DFT results

Rb3YF6 (Fm-3m) was studied in the Bethe-Salpeter equation (on r2SCAN's bands), where its total oscillator strength of the lowest bright exciton equals 2.82 per nm³, its ΔE_ST equals 153.6 meV, its polarization-maximized oscillator strength of the lowest bright excitonic transition equals 2.8 per nm³, its BSE binding energy of the lowest singlet exciton equals 1.567 eV, its energy separation from S_1 to the first bright excitonic state equals 126 meV and its energy of the first non-dark singlet exciton relative to the lowest singlet equals 126 meV.
Within the Bethe-Salpeter equation (on r2SCAN's bands), Rb2Al2As2O7 (P-3m1) is found to have a total oscillator strength of the lowest bright exciton of 3.83 per nm³, a ΔE_ST of 1063.2 meV, a polarization-maximized oscillator strength of the lowest bright excitonic transition of 5.7 per nm³, a BSE binding energy of the lowest singlet exciton of 1.454 eV, an energy separation from S_1 to the first bright excitonic state of 0.000 meV and an energy of the first non-dark singlet exciton relative to the lowest singlet of 0.000 meV.
Cs3VO3Se (R3c) was studied in the Bethe-Salpeter equation (on r2SCAN's bands), where its total oscillator strength of the lowest bright exciton equals 0.42 per nm³, its ΔE_ST equals 253.4 meV, its polarization-maximized oscillator strength of the lowest bright excitonic transition equals 1.2 per nm³, its BSE binding energy of the lowest singlet exciton equals 2.111 eV and its energy difference ΔE between the lowest bright exciton and the lowest singlet state equals 397 meV.
Cs2Cu2HfSe4 (C222) was studied in the Bethe-Salpeter equation (on r2SCAN's bands), where its total oscillator strength of the lowest bright exciton equals 0.26 per nm³, its ΔE_ST equals 21.3 meV, its polarization-maximized oscillator strength of the lowest bright excitonic transition equals 0.8 per nm³, its BSE binding energy of the lowest singlet exciton equals 0.244 eV, its energy separation from S_1 to the first bright excitonic state equals 0.000 meV and its energy of the first non-dark singlet exciton relative to the lowest singlet equals 0.000 meV.
Within the Bethe-Salpeter equation (on r2SCAN's bands), Sr(HF)2(HF2)F (Cmce) is found to have a total oscillator strength of the lowest bright exciton of 0.91 per nm³, a ΔE_ST of 139.2 meV, a polarization-maximized oscillator strength of the lowest bright excitonic transition of 2.7 per nm³, a BSE binding energy of the lowest singlet exciton of 2.162 eV, an energy separation from S_1 to the first bright excitonic state of 603 meV and an energy of the first non-dark singlet exciton relative to the lowest singlet of 603 meV.
Within the Bethe-Salpeter equation (on r2SCAN's bands), ordered Ga0.5Al0.5PS4 (P222) is found to have a total oscillator strength of the lowest bright exciton of 0.15 per nm³, a ΔE_ST of 297.4 meV, a polarization-maximized oscillator strength of the lowest bright excitonic transition of 0.4 per nm³, a BSE binding energy of the lowest singlet exciton of 1.211 eV and an energy separation from S_1 to the first bright excitonic state of 1011 meV.
CsScW2O8 (P-3m1) was studied in the Bethe-Salpeter equation (on r2SCAN's bands), where its total oscillator strength of the lowest bright exciton equals 0.19 per nm³, its ΔE_ST equals 427.7 meV, its BSE binding energy of the lowest singlet exciton equals 1.969 eV and its energy separation from S_1 to the first bright excitonic state equals 177 meV.
elpasolite Cs2KBiCl6 was studied in the Bethe-Salpeter equation (on r2SCAN's bands), where its total oscillator strength of the lowest bright exciton equals 1.83 per nm³, its ΔE_ST equals 831.8 meV, its polarization-maximized oscillator strength of the lowest bright excitonic transition equals 1.8 per nm³, its BSE binding energy of the lowest singlet exciton equals 1.270 eV and its energy separation from S_1 to the first bright excitonic state equals 0.000 meV.
TlSbO3 (R-3) was studied in the Bethe-Salpeter equation (on r2SCAN's bands), where its total oscillator strength of the lowest bright exciton equals 0.54 per nm³, its ΔE_ST equals 92.8 meV, its polarization-maximized oscillator strength of the lowest bright excitonic transition equals 1.6 per nm³, its BSE binding energy of the lowest singlet exciton equals 0.396 eV and its energy separation from S_1 to the first bright excitonic state equals 0.000 meV.
Li2CeCl6 (P-31m) was studied in the Bethe-Salpeter equation (on r2SCAN's bands), where its total oscillator strength of the lowest bright exciton equals 0.23 per nm³, its ΔE_ST equals 73.4 meV, its polarization-maximized oscillator strength of the lowest bright excitonic transition equals 0.3 per nm³, its BSE binding energy of the lowest singlet exciton equals 1.696 eV and its energy separation from S_1 to the first bright excitonic state equals 293 meV.
Within the Bethe-Salpeter equation (on r2SCAN's bands), Cs2TiCl6 (Fm-3m) is found to have a total oscillator strength of the lowest bright exciton of 0.68 per nm³, a ΔE_ST of 179.4 meV, a BSE binding energy of the lowest singlet exciton of 1.914 eV and an energy separation from S_1 to the first bright excitonic state of 413 meV.
Within the Bethe-Salpeter equation (on r2SCAN's bands), ordered Ba0.5Sr0.5NiO3 (P-6m2) is found to have a total oscillator strength of the lowest bright exciton of 0.21 per nm³, a ΔE_ST of 393.2 meV, a polarization-maximized oscillator strength of the lowest bright excitonic transition of 0.6 per nm³, a BSE binding energy of the lowest singlet exciton of 1.297 eV, an energy separation from S_1 to the first bright excitonic state of 511 meV and an energy of the first non-dark singlet exciton relative to the lowest singlet of 511 meV.